DFT results

With r2SCAN meta-GGA, we obtain for an O atom (bonded to 1 In, 1 Ga and 2 Zn; 2.42 Å from the defect) at an O vacancy holding one H (charge -1; as H on metal; the missing O was bonded to 2 In and 1 Zn; nearest metals In at 2.0 Å, In at 2.1 Å, Zn at 2.4 Å, Ga at 2.8 Å and Ga at 2.9 Å) in a-InGaZnO4 (remark: not checked against measurements; a learned potential made the glass; metals trap two of the electrons, and in HSE06 such forms are almost never as stable as charge +1; without the cell's charged background, about 0.2 eV higher per unit of positive charge; with the core hole its sign may differ) an initial-state O 1s binding-energy shift (relative to its element's mean in the defect-free film) of 0.31 eV and an initial-state O 1s binding-energy shift (relative to the same atom without the defect) of 0.30 eV.